DFT results

| crystal | space group | theory | result |
|---|---|---|---|
| Rb2Ba4O | C222 | r2SCAN+rVV10 | calculated density 2.70 g/cc; energy relative to competing phases 41 meV per atom; crystal binding energy relative to isolated atoms 2.68 eV/atom; density of states at the Fermi energy 0.74 per eV per atom |
| tin(II) iodide (SnI2) | Pnma | optB88-vdW | net magnetic moment μ 0.00 μB/atom |
| cadmium metagermanate (CdGeO3) | C2/c | a calculation of effective masses (r2SCAN on HSE06's structure, without spin-orbit coupling) | hole effective mass in the lightest direction 1.91 m_e; m_h* along the heaviest direction 5.55 m_e; splitting between the top two valence bands at the VBM 0.24 eV; smallest vertical gap to the next band up among states near the conduction band edge 3.22 eV; minimum VB1–VB2 splitting over states near the VBM 0.00 eV; energy of the lowest opposite-spin conduction state above the conduction band minimum 0.00 eV |
| LiSr2AgAs2 | P-6m2 | r2SCAN+rVV10 | m_h* along the heaviest direction 1.12 m_e; splitting between the top two valence bands at the VBM 0.00 eV; limited electron DOS mass 0.10 m_e |